First-principles data

K2AgBr7 (I4/mmm) was studied in DFT (PBEsol), where its volume equals 34 Å³/atom.
ordered Mg₀.₂₅Cd₀.₇₅Se₀.₂₅Te₀.₇₅ (P3m1, #156) (-3.6% isotropic strain within the (0001) plane) was studied in DFT-LDA, where its volume equals 30 Å³/atom.